3-layer stack of α-In2Se3-type In2S3 (fourfold side up) in AcBbA BaCcB CbAaC stacking, stacking sequence read from the bottom up, capital letters denote anions by rev-vdW-DF2 (remark: not checked against measurements) -> a (constrained to the monolayer lattice constant aML) 3.891 angstrom
otherwise H-passivated Si(001)-(2 × 1) surface, reaction Ga(CH3)2* + H* → GaCH3* + CH4(g) (elimination from an adsorbed fragment; the group's CH3 leaves with the other site's H, and its Ga atom bonds to that site) at neighbouring atoms of two dimers in one row (Si-Ga(CH3)2 and Si-H), 2.36 nm² surface cell by HSE06-D3(BJ)//r2SCAN+rVV10 (remark: its k-points omit Γ, so the gap may be too wide) -> computed gap between the highest occupied and lowest unoccupied levels of the unreacted thin slab (surface states included) 2.40 eV, position of the slab's highest filled level on the vacuum scale prior to the reaction step -5.49 eV, vacuum-referenced LUMO level of the slab prior to the reaction -3.08 eV, computed thin-slab Eg at the TS including surface states 2.20 eV, computed HOMO–LUMO gap of the thin slab after reaction (including surface states, any gaseous by-product removed) 2.36 eV, energy of the slab's highest occupied state with respect to vacuum after reaction and desorption of any gaseous byproduct -5.47 eV
Ru at the coherent Cu(111)/bilayer h-BN interface, area per solute 0.66 nm², supercell with 1:1 surface cells, rotation angle 0°, in-plane strains in BN of 0.7% and 0.7% by RPBE+D4 (remark: the same calculation in r2SCAN missed its lab check; an idealized interface, with no sites tried inside the BN) -> Rice-Wang strengthening energy per solute atom (positive = strengthening, negative = embrittling), solute remaining on the Cu surface 0.04 eV
the reaction ZrI4* + AlI3* → AlI4* + ZrI3* on Al-terminated D023-ZrAl3(110) by RPBE//rev-vdW-DF2 (remark: the path's real top is probably higher; only an estimate, as no saddle converged; further bonds break past the saddle) -> Ea relative to separately adsorbed reactants 1.03 eV
Si_C near the interface of 4H-SiC(112̄0) capped with nitrided SiO₂, 2.1 Å into the 4H-SiC from interface 2, at a site bonded to 4 Si, Fermi level at the VBM of 4H-SiC, against Si and graphite by HISS (remark: one site in one model; not checked against measurements) -> formation energy of the defect with charge q = +2 3.62 eV, formation energy of the defect with charge q = +1 3.87 eV, formation energy of the defect with charge q = 0 4.36 eV
H/diamond(001)-(2×1), neutral S atom on C's site, surface cell area 1.01 nm² by r2SCAN+rVV10 (remark: this method missed its lab check; a carrier lies partly on the slab's underside; its electronic state is in doubt; the dopant has lost some of that site's bonds) -> segregation energy from layer 9 to layer 2, negative if favorable -5.23 eV, E(layer 3, under a dimer row) − E(layer 9) -1.37 eV
hafnium mononitride (HfN) (Fm3̄m, No. 225), Iᵢ center, I on the N site with the host atom pushed off it, p(I2) = 1 bar, assuming no compound formation by PBEsol on rescaled r2SCAN geometries (remark: not checked against measurements; the lowest interstitial has a host atom off its site, which may take a high barrier to reach; the small cell strains the interstitial, raising its energy) -> log10 of the iodine solubility (atoms per host atom) at 100 °C -192.9, log10 of the iodine solubility (atoms per host atom) at 400 °C -108.9, log10 of the iodine solubility (atoms per host atom) at 800 °C -69.9
amorphous In-Ga-Zn oxide (In:Ga:Zn = 3:2:1), O atom (bonded to 1 In and 2 Zn at 1.89 to 2.00 Å), defect-free, quenched sample 8 by HSE06 on r2SCAN geometries (remark: such values missed their lab check; a learned potential made the glass; the sign means little, as η is near 1) -> oxygen-17 quadrupolar coupling C_Q 4.65 MHz
*CH₃CH(CH₃)OH → *CH₃CH(CH₂)OH + *H on PF₃*-precovered Ir(111), 2.9 PF₃* nm⁻², 1.03 nm² surface supercell by harmonic transition-state theory on RPBE//rev-vdW-DF2 (remark: any barrier to entering the layer is left out; may be too fast, as any rise to the separated fragments isn't counted) -> log10 of the reactive sticking coefficient at 300 °C, neglecting site blocking by the layer -14.8
aluminum on the silicon site near the interface of Si₃N₄ on polar-face Al₀.₂₅Ga₀.₇₅N, 1.7 Å into the a-Si₃N₄ layer from interface 1 with the (0001) metal face of Al₀.₂₅Ga₀.₇₅N, bonded to 4 N by hybrid DFT (HSE06) (remark: one site in one model; one charge is only metastable; the glass itself may hold the carrier; involves a charge at which the stack's own anions bond to each other; this method missed its lab check; includes rebonding) -> configuration-coordinate difference ΔQ between the +1 and 0 charge states 6.2 amu^½ Å
amorphous InGaZnO₄ slab bearing 6.9 OH per square nanometer of surface, band of the antisymmetric C-H stretch of CH2 bonded to C and O (3 modes per cell) at the reacting site after the step O-H* + Si(OEt)4 → O-Si(OEt)3* + EtOH, 1.2 nm² supercell by DFT-PBEsol (remark: one small patch, and a learned potential made the glass; the product may have lower forms) -> d_avg of the bonds involved in the stretching mode 1.106 angstrom
α-cristobalite SiO2(101) with 4.9 single silanols per nm², N atom (in C6H19N3OTa; bonded to 2 C and Ta; N-C 1.46 Å, N-Ta 1.98 Å; one of 2 alike) of the adsorbed product of the step O-Ta(NMe2)4* + H2O → O-Ta(NMe2)3(OH)* + HNMe2 (earlier: Ta(NMe2)5 binds at O-H and loses NMe2 as HNMe2), coverage 0.61 per nm² by HSE06 ΔSCF on r2SCAN+rVV10 geometries (remark: not checked against measurements; the product may have lower forms) -> shift of the N 1s binding energy relative to N bonded to 2 C and Ta in gaseous Ta(NMe2)5, mean over 5 alike atoms 1.15 eV